Computed values

Cl8LiNaY2 (Cmmm, no. 65)
functional: HSE06
computed lowest direct bandgap: 5.27 eV
computed band-gap energy (incl. SOC): 5.27 eV

IrK4O6 (R-3c, no. 167)
functional: HSE06
computed lowest direct bandgap: 1.41 eV

Cs2NaGdF6 (Fm-3m)
functional: HSE06
computed lowest direct bandgap: 8.83 eV

Li2Se2Sr (P-3m1, no. 164)
functional: r²SCAN
computed lowest direct bandgap: 3.81 eV

Br6KMgV (C2/c, no. 15)
functional: HSE06
computed lowest direct bandgap: 2.68 eV

MgO3Te (Pnma, no. 62)
functional: HSE06
computed lowest direct bandgap: 4.77 eV
computed band-gap energy (incl. SOC): 4.61 eV
computed SOC-corrected minimum direct gap: 4.72 eV

C14H14FNO2 (P-1, no. 2)
functional: r2SCAN+rVV10
computed lowest direct bandgap: 4.29 eV

PaPu2Rb2S6 (C2/m, no. 12)
functional: HSE06
computed lowest direct bandgap: 2.08 eV